Calculated properties

## Al<sub>5</sub>NiCoTi<sub>4</sub> (space group Pm, no. 6), biaxially strained by -3% in the (010) plane, cell otherwise fixed
DFT (r2SCAN) results
density of states within about 0.4 eV of the Fermi level: 0.522 states/eV per atom
energy relative to the unstrained cell: 29.14 meV/atom
mean in-plane stress, positive in tension: -10.95 GPa

## Pd4In3 (space group R-3), +0.75% uniaxial strain along [1-100]
DFT (r2SCAN) results
density of states within about 0.4 eV of the Fermi level: 0.345 states/eV per atom
energy relative to the unstrained cell: 0.196 meV/atom
uniaxial stress, positive in tension: 0.509 GPa

## InGeTe<sub>2</sub> (space group Fd-3m, no. 227)
DFT-PBEsol results
density of states within about 0.4 eV of the Fermi level: 0.403 states/eV per atom
energy relative to the R-3m order: 2.350 meV/atom

## CeY3Rh4P4 (space group C2), +2% biaxial strain in the (001) plane
vdW-DF2 results
remark: doubtful: the average over energy may be far from the value at the Fermi level itself, and can even change the other way
density of states within about 0.4 eV of the Fermi level: 1.061 states/eV per atom